{"compound": "SnGaIr2Ba", "space_group": "P4/nmm, no. 129", "system": "(100)-oriented surface, film thickness 6.6 Å", "method": "PBEsol", "work function φ [eV]": 3.6}
{"compound": "MoSi2-type PdTi2", "system": "Pt dopant on a Pd site (PtPd), with 11.1% platinum", "method": "TASK", "density of states within about 0.4 eV of the Fermi energy [states/eV per atom]": 0.601}
{"compound": "Ir6CrMn", "space_group": "P-6m2, no. 187", "method": "HSE06", "density of states within about 0.4 eV of the Fermi energy [states/eV per atom]": 0.674, "spin polarisation in the vicinity of the Fermi level [%]": 39.05, "maximum site-projected spin moment [Bohr magnetons]": 4.016}
{"compound": "AlCuCr", "space_group": "P4/nmm, no. 129", "system": "(110)-oriented surface, film thickness 8.3 Å", "method": "HSE12s", "calculated bandgap energy [eV]": 0.0}
{"compound": "InPtRh2", "space_group": "I4/mmm, no. 139", "system": "neutral antisite In on the Pt sublattice (InPt), 32-atom host supercell, chemical potentials taken from the elemental phases", "method": "r²SCAN", "defect formation enthalpy ΔHf [eV]": -0.7}
{"compound": "Zr6N5", "space_group": "C2/m, no. 12", "system": "C dopant on a N site (CN) (site 1 of 3), 1 out of 15", "method": "PBEsol", "density of states within about 0.4 eV of the Fermi energy [states/eV per atom]": 0.335}
{"compound": "ZnCuHfMg", "space_group": "F-43m, no. 216", "method": "r²SCAN", "volume per atom [Å^3/atom]": 16}
{"compound": "Al3Ga2", "space_group": "R-3m, no. 166", "system": "neutral Al self-interstitial (Al_i), 65 atoms per supercell", "method": "r²SCAN", "density of states within about 0.4 eV of the Fermi energy [states/eV per atom]": 0.340}
{"compound": "Bi2AgO3F", "space_group": "P21/m, no. 11", "system": "(010)-oriented surface, film thickness 5.3 Å", "method": "HSE06", "calculated bandgap energy [eV]": 3.1}
{"compound": "InBaGe", "space_group": "P3m1, no. 156", "system": "(11-20)-oriented surface, film thickness 9.1 Å", "method": "HSE06", "calculated bandgap energy [eV]": 0.0}
{"compound": "Ga6TeSe2S3", "space_group": "P3m1, no. 156", "system": "Si dopant on a Ga site (SiGa) (site 5 of 6), with 5.56% silicon", "method": "r²SCAN+D3(BJ)", "remark": "doubtful", "M_tot per cell [Bohr magnetons]": 0.250, "maximum site-projected spin moment [Bohr magnetons]": 0.016}
{"compound": "Ir2O2F3", "space_group": "C2/c, no. 15", "system": "(001)-oriented surface, film thickness 13.6 Å", "method": "r²SCAN", "surface energy [J/m^2]": 1.6}
{"compound": "RhFeSrAs2", "space_group": "I-4m2, no. 119", "method": "HSE06", "remark": "doubtful: it includes the strain energy of another functional's geometry", "enthalpy of formation [eV/atom]": -0.5}
{"compound": "Fr2Se", "space_group": "Fm-3m, no. 225", "system": "(110)-oriented surface, film thickness 11.9 Å", "method": "HSEsol", "VBM depth below vacuum [eV]": 3.5}
{"compound": "PdLi2Sb", "space_group": "F-43m, no. 216", "system": "neutral Pd vacancy (VPd), 32-atom host supercell, chemical potentials taken from the elemental phases", "method": "r²SCAN", "defect formation enthalpy ΔHf [eV]": 1.4}
{"compound": "Co9IrRu4", "space_group": "P3m1, no. 156", "method": "optPBE-vdW", "remark": "doubtful: it includes the strain energy of another functional's geometry", "enthalpy of formation [eV/atom]": 0.1}
{"compound": "Pt2WGe3", "space_group": "Pmc21, no. 26", "system": "(010)-oriented surface, film thickness 9.3 Å", "method": "HSE12s", "remark": "doubtful: it includes the strain energy of another functional's geometry", "surface energy [J/m^2]": 2.5}
{"compound": "Co3Zr2Si4", "space_group": "Cmce, no. 64", "system": "(110)-oriented surface, film thickness 7.2 Å", "method": "PBEsol", "work function φ [eV]": 4.4}
{"compound": "Ag3Pt", "space_group": "Pm-3m, no. 221", "system": "Ni dopant on an Ag site (NiAg), 1 out of 24", "method": "PBEsol", "substitutional energy [eV]": 0.6}
{"compound": "Cs3Ho2YSe6", "space_group": "C2/m, no. 12", "method": "HSE06", "remark": "not the ground state; doubtful: it includes the strain energy of another functional's geometry", "ΔH_mix relative to HoCsSe2 (R-3m) and YCsSe2 (R-3m) [meV atom⁻¹]": 8.578}
{"compound": "CaCuPtO4", "space_group": "Imma", "system": "Sb substituting for Cu, 1 in 4", "method": "PBEsol+SOC", "M_tot per cell [Bohr magnetons]": 1.99, "maximum site-projected spin moment [Bohr magnetons]": 0.520, "largest absolute orbital contribution to an atom's magnetic moment [Bohr magnetons]": 0.028}
{"compound": "Al2InTlPo4", "space_group": "I422, no. 97", "method": "r²SCAN0", "remark": "doubtful: it includes the strain energy of another functional's geometry", "ΔH_mix relative to TlAlPo2 (I4/mcm) and InAlPo2 (I4/mcm) [meV atom⁻¹]": 1.182}
{"compound": "InTi3", "space_group": "Pmmn, no. 59", "method": "PBEsol", "density of states within about 0.2 eV of the Fermi energy [states/eV per atom]": 0.897}
{"compound": "GaIn5Se4S2", "space_group": "P3m1, no. 156", "system": "Cl dopant on a S site (ClS) (site 2 of 2), 1 out of 6", "method": "r²SCAN+D3(BJ)", "a-axis length [Å]": 3.938, "lattice constant c [Å]": 24.86, "doped-site bond distance d_avg, averaged over the 3 nearest neighbours [Å]": 2.720, "change in cell volume per atom [%]": 0.819}